Crystal & Symmetry & System & Functional & Remark & Result \\
\hline
WC & P-6m2 & WC-type structure, in compression along [10-10], other stresses relaxed & RPBE & not checked against measurements; in r2SCAN an instability sets in before the peak & ideal compressive strength (first peak of the true stress) 100.2 GPa; engineering compressive strain at the peak stress 15.6 % \\
tetragonal niobium trialuminide & I4/mmm & D0₂₂ structure, compressive loading in the [100] direction, remaining stresses relaxed & DFT-r2SCAN & not checked against measurements; in r2SCAN an instability sets in before the peak & ideal compressive strength (first peak of the true stress) 24.0 GPa; engineering compressive strain at the peak stress 12 %; ratio of the ideal strength to the Young's modulus 0.107 \\